Ga2O3 with an amorphous structure, O atom (neighbours Ga at 1.82 Å (which has 3 O), Ga at 1.87 Å (5 O), Ga at 1.89 Å (5 O); 3.2 Å from the defect) at an O vacancy (charge +1; the missing O was bonded to 3 Ga; nearest metals Ga at 1.8 Å, Ga at 1.9 Å, Ga at 2.2 Å, Ga at 3.4 Å and Ga at 3.5 Å) | HSE06 on r²SCAN geometries (remark: not checked against measurements; a learned potential made the glass; this form is never the stable one in HSE06) | ¹⁷O Fermi contact term -47.9 MHz | smallest-magnitude ¹⁷O A-tensor principal component -40.1 MHz | ¹⁷O hyperfine principal value (intermediate in magnitude) -40.4 MHz | principal value of A(¹⁷O) with the largest magnitude -63.2 MHz
C11b-MoSi2 (114)[1-10] STGB with interstitial H, one solute atom per 0.81 nm² | RPBE (remark: not checked against measurements; the fracture surfaces are metastable) | Δ(2γ_int) per solute atom in the Rice-Wang model, solute at its most stable site on either fracture surface (negative = embrittling) -0.67 eV
interstitial F in a non-crystalline In-Ga-Zn mixed oxide (In:Ga:Zn = 2:2:1 by moles of metal), mean over sites, Fermi level at the conduction band minimum, against ½F2 | HSE06 (remark: a learned potential made the glass; not checked against measurements) | formation energy in charge state -1 -3.19 eV
hydrolytic Si–N scission by the acid H3O⁺(aq) in a Si(NH2)3-NHSiH3 cluster representing silicon nitride, 3 further explicit waters, etchant at 1 mol/L, associative path | r²SCAN-D4/SMD//B3LYP-D4 (remark: this method missed its lab check) | Gibbs energy of the seventh transition state relative to the separated reactants (Si-N breaks, 25 °C) -58.0 kJ/mol | relative Gibbs energy of the post-reaction complex (25 °C, separated reactants as zero) -120.3 kJ mol⁻¹
dissociation of adsorbed AlHCl2 into adsorbed AlHCl and Cl on Mo(110) | rev-vdW-DF2 (remark: this method missed its lab check; no saddle was found on the path) | energy barrier of the proposed pathway from the adsorbed reactant 0.00 eV | peak energy of the proposed reaction pathway with respect to the gaseous reactant -2.60 eV
NiSi2 (Fm-3m), C on Si's site | RPBE (remark: not checked against measurements; the real crystal may never be dilute in its defects) | formation energy relative to the most stable C site in the extreme Ni-rich limit, where a native defect has zero formation energy 0.51 eV | formation energy relative to the most stable C site in the extreme Si-rich limit, where a native defect has zero formation energy 2.48 eV | formation energy relative to the most stable C site, at the midpoint of the chemical potential range 1.50 eV
melt-quenched amorphous InGaZnO4 (quench rate 3 K/ps), In atom (bonded to 5 O; 3.18 Å from the defect) at an O vacancy holding one H (charge -1; as H on metal; the missing O was bonded to 2 In and 1 Ga; nearest metals Ga at 1.7 Å, In at 1.8 Å, In at 2.2 Å, Ga at 3.3 Å and Zn at 3.5 Å) | r²SCAN (remark: such values missed their lab check, which had only other elements; a learned potential made the glass; it may ionize in a larger cell; metals trap two of the electrons, and in HSE06 such forms are almost never as stable as charge +1) | QCC C_Q for In-115 -275 MHz | η_Q 0.45
4H-silicon carbide, B_i, net spin 0 μB at charge +3 and 1 μB at charge +2, in a metastable form at charge +2 | HSE06 (remark: one vibration describes it poorly; such barriers missed their lab check, and real ones can be far lower) | E_b,p (classical, CC diagram, q = +2 before capture) 0.18 eV